1. tetragonal SnTl₂ZnSb₄ (space group I-42m, No. 121): DFT (r2SCAN) calculated band gap 0.00 eV
2. Ag2Se (space group Cmcm): hybrid DFT (HSE06) calculated band gap 1.43 eV; vs lab value: Ag2Se (β): band gap = 0.07 eV
3. monoclinic Na₂H₂ClF₃ (space group Pm, No. 6), +1.5% biaxial strain parallel to (001): DFT (r2SCAN) calculated band gap 5.62 eV
4. rhombohedral TiSiC₂ (space group R3m, No. 160): TASK calculated band gap 1.83 eV